DFT results

CaAu2SiS4 (I222) by r2SCAN0 → computed band gap 2.9 eV
BaRhZn2 (11-20) surface (R3m, rhombohedral), 6.5 Å film by DFT-HSE06 → computed band gap 0.0 eV